Task: estimate the r²SCAN+rVV10 result for a Ca(i) (q = 0) center in Ca2Ni2GaC (space group Immm) (24-atom cell).
Answer: DOS within ~0.4 eV of EF 0.417 states/eV per atom

Q: What does r²SCAN give for L12 TiCo3 (space group Pm-3m) (remark: doubtful)?
A: The DOS within ~0.4 eV of EF is 0.752 states/eV per atom, the DOS spin polarization near EF is -89.67 % and the largest single-site spin moment (m_max) is 1.282 Bohr magnetons.